Simulation summary

optB88-vdW gives HgIn2Te2Se2 (P2) an E_f of -0.35 eV atom⁻¹. DFT-HSE06 gives Mg2Pd2Ga (Immm) an E_f of -0.74 eV atom⁻¹. optB88-vdW predicts that Cu2GaAlO4 (Pnnm) (remark: doubtful: it includes the strain energy of another functional's geometry) has an E_f of -1.89 eV atom⁻¹. DFT-PBEsol gives TiV3C2P2 (P3m1) an E_f of -0.90 eV atom⁻¹. DFT-r2SCAN gives BaSrAg2Sb2 (P-3m1) an E_f of -0.91 eV atom⁻¹. DFT (LDA) predicts that Zr4N (Cmmm) has an E_f of -0.87 eV atom⁻¹. DFT-r2SCAN predicts that LaGaOTe2 (Pca21) has an E_f of -1.78 eV atom⁻¹. DFT-PBEsol gives TlHSiF6 (P1) an E_f of -2.55 eV atom⁻¹. DFT-HSE06 predicts that LuInC3N6 (R3) has an E_f of -0.33 eV atom⁻¹. DFT-PBEsol gives LiCuInAlTeS3 (P1) an E_f of -0.75 eV atom⁻¹. DFT (LDA) gives FeCuB2 (Imm2) an E_f of 0.13 eV atom⁻¹. DFT-PBEsol predicts that VWP2 (Imm2) has an E_f of -0.74 eV atom⁻¹. DFT (LDA) predicts that ScInZr4N6 (C2/m) (remark: doubtful: it includes the strain energy of another functional's geometry) has an E_f of -1.79 eV atom⁻¹. SevenNet-0 (machine-learned potential) gives LaC3O6H3 (R3m) an E_f of -1.53 eV atom⁻¹. PET-MAD-S 1.6 (machine-learned potential) gives Ti2MoC2Si (P3m1) an E_f of -0.66 eV atom⁻¹. MS-PBEl gives Ti6In2P (P-62m) an E_f of -0.49 eV atom⁻¹.